Computed values

According to DFT (PBE), monoclinic Pb3ZrTi2O9 (space group Pm, No. 6) (+0.8% biaxial strain in the (010) plane) has a theoretical bandgap of 2.18 eV.

At the r2SCAN meta-GGA level, rhombohedral TaAl (space group R-3m, No. 166) shows an atomic volume of 17.2 Å³/atom.

At the SevenNet-0 (machine-learned potential) level, KTiHf2O6 (space group Amm2) shows an atomic volume of 13.9 Å³/atom.

According to LAK, trigonal TaWAl10 (space group P312, No. 149) (+2.4% uniaxial strain along [11-20]) (remark: doubtful) has a DOS near E_F (about ±0.4 eV) of 0.261 states/eV per atom.

At the DFT (PBEsol) level, tetragonal BaCaSn2O6 (space group P4/mmm, No. 123) (remark: doubtful) shows a hole effective mass (harmonic mean over directions) of 1.023 m₀.

According to r2SCAN+D4, tetragonal AgCu2Ga (space group P4/mmm, No. 123) (+3% biaxial strain in the (001) plane, other dimensions held) has a DOS near E_F (about ±0.2 eV) of 0.274 states/eV per atom and a mean magnitude of the group velocity on the Fermi surface of 10.70 10⁵ m/s.

At the MACE-MPA-0 (machine-learned potential) level, tetragonal CaSnO2S (space group P4/mmm, No. 123) (on the lattice of CaTiO2S) shows a G_H of 73.07 GPa, an E_VRH of 195.2 GPa, a C11 of 448.4 GPa, a C12 of 185.7 GPa, a C13 of 87.34 GPa and a C33 of 263.9 GPa.

At the PET-MAD-S 1.6 (machine-learned potential) level, trigonal MoSiC2 (space group P3m1, No. 156) (+1% biaxial strain in the (10-10) plane) shows an energy relative to the unstrained structure of 2.806 meV per atom and an avg. in-plane stress (+ = tension) of 4.011 GPa.

At the DFT (PBE) level, tetragonal In2AuAlSb4 (space group P-4m2, No. 115) shows a crystal density of 5.891 g cm⁻³, an average nearest-neighbor distance ⟨d_NN⟩ of 2.749 Å, an a-axis lattice constant of 4.508 Å, a c-axis lattice parameter of 13.05 Å and an average Au-site bond length (4 nearest neighbors) of 2.714 Å.

According to DFT (PBE), orthorhombic Ta2NbVSi4 (space group Pmmm, No. 47) has a DOS near E_F (about ±0.2 eV) of 0.516 states/eV per atom.

At the PET-OMat-S (machine-learned potential) level, cubic LaAl2 (space group Fd-3m, No. 227) (on the lattice of ScAl2) (remark: without LO-TO splitting) shows a highest optical phonon frequency at Γ of 455 cm^-1.

According to HSE06@PBE, rhombohedral KLiTa2O6 (space group R3, No. 146) (at 6 GPa) has a theoretical bandgap of 4.83 eV.

According to rVV10, cubic W (space group Im-3m, No. 229) (-4.5% biaxial strain in the (001) plane, other dimensions held) has a DOS near E_F (about ±0.2 eV) of 0.454 states/eV per atom, a mean magnitude of the group velocity on the Fermi surface of 8.583 10⁵ m/s, an energy relative to the unstrained structure of 163.8 meV per atom and an avg. in-plane stress (+ = tension) of -39.66 GPa.

At the r2SCAN meta-GGA level, trigonal ordered Mg0.5Zn0.5Se (space group P3m1, No. 156) shows an enthalpy of formation of -1.14 eV per atom.

At the DFT-LDA level, a free-standing 2D crystal of ordered In0.5Ga0.5Se (+1.6% uniaxial strain in its plane, at right angles to a shortest lattice vector, other dimensions held) (remark: doubtful) shows an ionization potential of 6.03 eV.

According to DFT (PBEsol), monoclinic CdZn2O3 (space group Cm, No. 8) has an a-axis lattice constant of 12.16 Å, a lattice constant b of 3.329 Å, a c-axis lattice parameter of 8.062 Å, a crystal density of 6.114 g cm⁻³, an average nearest-neighbor distance ⟨d_NN⟩ of 2.003 Å and a lattice parameter β (conventional cell) of 104.3 °.